DFT results

When a surface Ti atom (bonded to 5 O, and to O of the adsorbate; 0.8 Å below the adsorbate-free surface's top heavy atom) beside intact adsorbed CoCp(CO)2 on TiO2(101) (anatase, clean surface) (areal coverage of 0.86 per square nanometer) is calculated with HSE06 ΔSCF on r2SCAN+rVV10 geometries (remark: its lab check passed, but had no case like this; less sure, as electrons probably drifted into a level that the hole pulls down; less sure for a transition metal in a compound), the XPS chemical shift of Ti 2p3/2 from the substrate component is -0.25 eV.